{"compound": "HfPtO4", "space_group": "No. 109", "method": "TM", "atomic volume [Å^3/atom]": 11.8}
{"compound": "Hf3Co4Ge4", "space_group": "Immm", "method": "r2SCAN", "lattice parameter a [Å]": 3.793, "lattice constant b [Å]": 6.575, "lattice parameter c [Å]": 12.78, "mass density [g/cm^3]": 11.06, "mean NN distance [Å]": 2.463}
{"compound": "BaSr2Cd3O6", "space_group": "No. 5", "method": "PBEsol", "computed direct band gap [eV]": 1.513}
{"compound": "BaTeBr", "space_group": "No. 71", "method": "PBEsol", "remark": "doubtful", "harmonic average of the effective mass of holes over crystal directions [m0]": 0.913}
{"compound": "SnC2N2O2", "space_group": "P-1", "method": "LAK", "electron effective mass [m0]": 0.97}
{"compound": "WCu7", "space_group": "No. 225", "method": "PBEsol", "Poisson's ratio (Voigt–Reuss–Hill average)": 0.351, "polycrystalline P-wave velocity [km/s]": 4.901, "polycrystalline transverse sound velocity [km/s]": 2.349, "θ_D from elastic constants [K]": 342.3}
{"compound": "monoclinic HfO2", "space_group": "No. 14", "system": "under +1.5% shear between [010] and [001]", "lab value": "HfO2 (monoclinic, P21/c): refractive index = 1.89 (film, at 630 nm, sputtered 180 min, 780 nm thick, spectrophotometry)", "method": "HSE06+BSE", "refractive index at 589 nm including excitonic effects": 2.221}
{"compound": "Mn5In2Al", "space_group": "No. 139", "method": "rVV10", "remark": "without LO-TO splitting", "highest phonon wavenumber at q = 0 (without LO–TO splitting) [1/cm]": 350}
{"compound": "CaSnCl6", "space_group": "No. 148", "method": "PBEsol", "bulk modulus [GPa]": 21}
{"compound": "VWFe4", "space_group": "F-43m", "method": "PET-OMat-S (machine-learned potential)", "atomic volume [Å^3/atom]": 12.1}
{"compound": "Mn2Ir", "space_group": "No. 12", "method": "PET-OMat-S (machine-learned potential)", "atomic volume [Å^3/atom]": 11.9}
{"compound": "MgTaCu4", "space_group": "F-43m", "system": "+1.5% biaxial strain in the (001) plane, other dimensions held", "method": "r2SCAN", "density of states within about 0.2 eV of the Fermi energy [states/eV per atom]": 0.645, "ΔE vs. the undeformed cell [meV per atom]": 5.692, "direction-averaged in-plane stress σ_ip (positive for tension) [GPa]": 4.625}